{"compound": "Hf6CoZn2", "space_group": "P-62m", "method": "PBEsol", "density of states within about 0.4 eV of the Fermi level [states/eV per atom]": 1.092, "shear modulus (Hill average) [GPa]": 45.74, "Young's modulus (Hill average) [GPa]": 122.0, "elastic constant C11 [GPa]": 191.8, "elastic constant C12 [GPa]": 97.63, "elastic constant C13 [GPa]": 85.17}
{"compound": "Cu2GeSTe2", "space_group": "Cm, #8", "system": "neutral Cu-on-Ge antisite (Cu(Ge)), 30 atoms per supercell", "method": "LDA", "density of states within about 0.4 eV of the Fermi level [states/eV per atom]": 0.450}
{"compound": "Pt3NaO4", "space_group": "Pm-3n, #223", "method": "LDA", "density of states within about 0.4 eV of the Fermi level [states/eV per atom]": 0.270}
{"compound": "ZnPd2Ti", "space_group": "I4/mmm, #139", "method": "WC", "remark": "doubtful: the average over energy may be far from the value at the Fermi level itself, and can even change the other way", "density of states within about 0.4 eV of the Fermi level [states/eV per atom]": 0.759}
{"compound": "MoNb2Zr3N6", "space_group": "P-6m2, #187", "system": "O incorporated on the N sublattice (O(N)) (site 2 of 3), 4.17% O substitution", "method": "HSEsol", "density of states within about 0.4 eV of the Fermi level [states/eV per atom]": 0.312}
{"compound": "MoZrSi4C6", "space_group": "Pmm2, #25", "system": "neutral Si vacancy defect (Vac(Si)) (site 2 of 4), 48 atoms per supercell", "method": "r²SCAN+SOC", "density of states within about 0.4 eV of the Fermi level [states/eV per atom]": 0.234}
{"compound": "NpH3", "space_group": "P-3m1, #164", "system": "Y incorporated on the Np sublattice (Y(Np)), 1/12 substitution", "method": "LDA", "density of states within about 0.4 eV of the Fermi level [states/eV per atom]": 1.199, "spin polarisation near the Fermi level [%]": 8.22, "net spin moment of the cell [μB]": 3.755, "largest spin moment on one atom [μB]": 2.744}
{"compound": "NbTi2Zr2N5", "space_group": "R3m, #160", "method": "HSE06", "density of states within about 0.4 eV of the Fermi level [states/eV per atom]": 0.328}
{"compound": "In2ZnZr3", "space_group": "P4/mmm, #123", "system": "neutral interstitial O (O(i)), 24 atoms per supercell", "method": "r²SCAN", "density of states within about 0.4 eV of the Fermi level [states/eV per atom]": 0.607}
{"compound": "Pd5Nb4", "space_group": "I4/mmm, #139", "method": "HSE06", "density of states within about 0.4 eV of the Fermi level [states/eV per atom]": 0.576}
{"compound": "WSi2C3", "space_group": "P3m1, #156", "system": "neutral C vacancy defect (Vac(C)) (next to 3 Si and 1 W), 24 atoms per supercell", "method": "TM", "density of states within about 0.4 eV of the Fermi level [states/eV per atom]": 0.380}
{"compound": "MoSi3C4", "space_group": "Pmm2", "system": "Ga substituting for Si (site 2 of 2), 16.7% Ga", "method": "r²SCAN", "density of states within about 0.4 eV of the Fermi level [states/eV per atom]": 0.334}